First-principles data

When a sheet of MgMn2O8 (P-3m1) (1 layer) is calculated with DFT (LDA), the computed band gap is 1.84 eV.

When a S substitutional on I (SI) (next to 2 Ca and 1 Sr) in a sheet of CaSr2I6 (1 out of 18) is calculated with hybrid DFT (HSE06), the computed widest gap near the Fermi level is 2.891 eV, the computed gap between filled and empty levels is 2.147 eV, the net spin moment of the cell is 1 μB and the largest spin moment on one atom is 0.618 μB.

We ran WC on Ga2AuKTe4 (I-4, tetragonal) and found that its density of states within about 0.4 eV of the Fermi level is 0.284 states/eV per atom.

When the (11-20) face of PtCoGe4 (R-3m, rhombohedral) (4.1-Å-thick slab) is calculated with r2SCAN+rVV10, the density of states within about 0.2 eV of the Fermi level is 0.510 states/eV per atom.

We ran DFT-PBEsol on the (11-20) face of Ga3InN2As2 (P3m1, trigonal) (5.4-Å-thick slab) and found that its electron affinity is 4.52 eV.

When a film, in (001) orientation, of BiRuPb2O6 (slab thickness of about 8 Å, indexed in the ordered cell, Pb atoms nearest the surface replaced with Sn) is calculated with hybrid DFT (HSE06) (remark: doubtful), the computed band gap is 1.23 eV.

We ran DFT (r2SCAN) on the (100) face of Zn4Pt2Sr (P42/mnm, tetragonal) (11.5-Å-thick slab) and found that its mean distance to the nearest neighbour is 2.619 Å, its distance between the film's outermost nuclei is 11.39 Å and its shortest distance between two atoms is 2.447 Å.

When the (11-20) surface of Mn2ZnC (R3m) (4.2 Å film) is calculated with hybrid DFT (HSE06) (remark: doubtful), the work function is 3.91 eV.

When Sr4Zn3Ge (Pmm2) is calculated with SOGGA11, the density of states within about 0.4 eV of the Fermi level is 0.732 states/eV per atom.

We ran r2SCAN+rVV10 on V substituting for Ti (site 3 of 3) in Cr2Ti3CN4 (R3m) (1 in 12) (remark: doubtful) and found that its density of states within about 0.4 eV of the Fermi level is 0.332 states/eV per atom, its spin polarisation near the Fermi level is -5.76 %, its net spin moment of the cell is 18.3 μB and its largest spin moment on one atom is 2.452 μB.

We ran HISS on the (010) surface of Na3Sr2CaSb2Bi (Amm2) (13.9 Å film) and found that its computed band gap is 0.93 eV.

We ran hybrid DFT (HSE06) on a P substitutional on Se (PSe) (site 4 of 6) in Al2GaCu3Se6 (C2, monoclinic) (1 out of 12) (remark: doubtful: it includes the strain energy of another functional's geometry) and found that its substitution energy is 1.72 eV.

When a Pb substitutional on Ta (PbTa) in W7Ta (P4/mmm, tetragonal) (1 out of 4) is calculated with DFT (r2SCAN), the substitution energy is 3.87 eV.

We ran DFT (r2SCAN) on a neutral vacant Sr site (VSr) (site 2 of 2) in BiSrO3 (R3, rhombohedral) (30-atom supercell) (remark: doubtful: the moment doesn't fit the electron count, so bands are partly filled on this k-mesh) and found that its net spin moment of the cell is 0.875 μB and its largest spin moment on one atom is 0.135 μB.

We ran hybrid DFT (HSE06) on the (100) surface of Rh4CoNi5 (C2/m) (12.8 Å film) (remark: doubtful: the run may have ended in a false, metastable or unconverged electronic or spin state) and found that its magnetic moment is 1.19 μB per atom.

We ran MACE-MPA-0 (machine-learned potential) on the (110) face of Al4Ga2Ba (Cmmm, orthorhombic) (8.6-Å-thick slab) and found that its surface energy is 0.54 J/m².